Simulation summary

Formula  Space group  System  Method  Remark  Result
elemental silicon  Fd-3m  interstitial Hf in the core of the full 60° dislocation, Burgers vector 1/2⟨110⟩, line along ⟨110⟩, glide plane (111), core structure: glide set, with a 5/7 ring and its core atoms paired along the line, one defect per 15.4 Å of line  HSE06 on r2SCAN geometries  the same calculation in r2SCAN missed its lab check  binding energy to the dislocation in charge state +1 (positive = attractive) 1.38 eV; binding energy to the dislocation in charge state 0 (positive = attractive) 1.73 eV
carborundum  P63mc  Ge_Si at the Si core of the basal-plane 90° Shockley partial dislocation, 4H polytype, Burgers vector 1/3⟨1-100⟩, line along ⟨11-20⟩, glide plane (0001), core structure: glide set, with the single-period reconstruction, one defect per 12.3 Å of line  HSE06 on r2SCAN geometries  the same calculation in r2SCAN missed its lab check in Si  binding energy to the dislocation in charge state 0 (positive = attractive) 0.30 eV
gallium monoarsenide  F-43m  As-site Bi at a perfect 60° dislocation with As core, Burgers vector 1/2⟨110⟩, line along ⟨110⟩, glide plane (111), core structure: glide set, with a 5/7 ring and a single period, one defect per 16.0 Å of line  dielectric-dependent r2SCAN hybrid on r2SCAN geometries  the same calculation in r2SCAN missed its lab check in Si  binding energy to the dislocation in charge state 0 (positive = attractive) 0.56 eV
indium monophosphide  F-43m  Al substituting for In at the P core of a 30° Shockley partial, Burgers vector 1/6⟨112⟩, line along ⟨110⟩, glide plane (111), core structure: glide set, with its core atoms paired along the line, one defect per 16.7 Å of line  HSE06 on r2SCAN geometries  the same calculation in r2SCAN missed its lab check in Si  binding energy to the dislocation in charge state 0 (positive = attractive) 0.15 eV